DFT results

Crystal  Symmetry  System  Method  Remark  Result
Si2N2O  Cmc21  C on N's site, net spin 0 μB at charge +1 and 1 μB at charge 0  DD-r2SCAN  such values missed their lab check  vertical emission energy if radiative (electron capture at charge +1) 6.44 eV; vertical photoionization energy (hole release from charge +1) 1.60 eV
hydroxylated (111) surface of bixbyite-type Y2O3 with a bridging OH coverage of 3.1 nm⁻²  -  adsorbed product of the step O-H* + SiH3(NiPr2) → O-SiH3* + HNiPr2, coverage = 0.52/nm2  r2SCAN on r2SCAN+rVV10 geometries  the product may have lower forms  shift of the vacuum level by the adsorbate (relative to the adsorbate-free surface) 0.23 eV
tetragonal (P42/nmc) ZrO2 doped with Mg on 3.12% of the cation sites, with compensating vacancies on 1.56% and uncompensated vacancies on 3.12% of the O sites  -  fully relaxed, single Zr31MgO61 SQS  LDA  the same calculation in r2SCAN+rVV10 missed its lab check  mean static permittivity (at fixed strain) 41.0; lowest principal static permittivity (at fixed strain) 21.7; middle principal static permittivity (at fixed strain) 47.7; highest principal static permittivity (at fixed strain) 53.5
periodic anatase TiO2/HfO2 (100) heterostructure  -  2 and 2 cation planes in turn, stress-free, space group Pmna  r2SCAN+rVV10  not checked against measurements; functionals give different space groups  calculated band gap 3.17 eV
monoclinic HfO2  P21/c  Mg on Hf's site next to Nb on Hf's site, charge -2, spin 1/2, about C1 symmetry, nucleus: Nb with 7 O at 1.92 to 2.31 Å, part of the defect and with the most spin  DD-PBE0 on HSE06 geometries  transition-metal guests' couplings missed their lab check; the orbital term is left out, and may be large  axial ⁹³Nb hyperfine coupling b (A∥ = a + 2b) 111 MHz
corundum (alumina)  -  Ga–La defect pair (Ga_Al–La_Al), charge +2, spin 1, about C1 symmetry, nucleus: O with 4 Al at 1.85 to 2.00 Å, 2.51 Å from the atom with the most spin  DD-PBE0 on HSE06 geometries  -  isotropic ¹⁷O hyperfine coupling a -4.19 MHz; axial ¹⁷O hyperfine coupling b (A∥ = a + 2b) -4.26 MHz; quadrupole coupling eQVzz/h of ¹⁷O 1.93 MHz; net spin on the atom (in its Voronoi cell) 0.045 electrons
amorphous indium zinc oxide with an atomic In:Zn ratio of 2:1  -  O atom (neighbours Zn at 1.92 Å (which has 4 O), In at 2.05 Å (5 O), In at 2.07 Å (6 O); 3.07 Å from the defect) at interstitial H (charge -1; as H on metal; nearest metals In at 1.8 Å, In at 2.0 Å, Zn at 2.9 Å, Zn at 3.1 Å and In at 3.4 Å)  HSE06 ΔSCF on r2SCAN geometries  not checked against measurements; a learned potential made the glass; usually not the lowest form at this charge; without the cell's charged background, about 0.2 eV higher per unit of positive charge  core-level O 1s binding-energy shift (relative to its element's mean in the defect-free film) -0.57 eV
diffusion of the interstitial H along the coincidence interface of Al3Sc(111) with N-terminated wurtzite AlN(000-1)  -  matched at 4:13 surface cells, rotated by 13.9°, AlN strained by 3.2% and 3.2%  r2SCAN  this method missed its lab check; an idealized interface  segregation energy from the same defect in bulk Al3Sc (negative if bound) -1.02 eV
elementary step CHCHCHC* → CHCHC* + CH* over Al/Cu-terminated CuAl2(101) (θ phase)  -  -  harmonic transition-state theory on RPBE//rev-vdW-DF2  -  log10 of the forward rate constant in s⁻¹ (200 °C) -3.4; log10 of the forward rate constant in s⁻¹ (300 °C) -0.5; log10 of the forward rate constant in s⁻¹ (400 °C) 1.5; log10 of the backward rate constant in s⁻¹ (300 °C, per site at unit coverages) 2.5
4H-SiC(1-100) with an overlayer of SiO2  -  C atom (bonded to 4 Si at 1.86 to 1.95 Å; 3.1 Å from the defect's centre; 3.7 Å into the 4H-SiC from the interface) at a C vacancy (charge +2; 5.6 Å into the 4H-SiC from the interface) in a stack  HSE06  one small model of the interface  intrinsic-atomic-orbital (IAO) charge of C (ground state) -1.04 e
m-zirconia  -  Ga–N defect pair (Ga_Zr–N_O), charge -1, spin 1/2, on the O site with 3 Zr at a mean 2.09 Å, about C1 symmetry, nucleus: Zr with 6 O at 2.04 to 2.27 Å and 1 N at 2.20 Å, 2.2 Å from the atom with the most spin  HSE06  this charge is never the stable one; the isotropic part is numerically unsure by about 3 MHz; the isotropic part lacks core polarization  isotropic ⁹¹Zr hyperfine coupling a 15.4 MHz
amorphous oxide with a metal composition of In:Ga:Zn = 3:1:1  -  In atom (with a share of the trapped electrons; neighbours O at 2.01, 2.15, 2.17 and 2.36 Å; nearest metal Ga at 2.63 Å; 1.63 Å from the defect) at an O vacancy with one H 4.0 Å away (charge -1; as H on metal; the missing O was bonded to 2 In and 2 Zn; the metals nearest to the vacant site are Ga at 1.6 Å, In at 1.6 Å, Zn at 2.1 Å, Ga at 3.2 Å and Zn at 3.4 Å)  r2SCAN ΔSCF  not checked against measurements; a learned potential made the glass; it may ionize in a larger cell; metals trap two of the electrons, and in HSE06 such forms are almost never as stable as charge +1; without the cell's charged background, about 0.2 eV higher per unit of positive charge  core-level In 3d binding-energy shift (relative to its element's mean in the defect-free film) -0.78 eV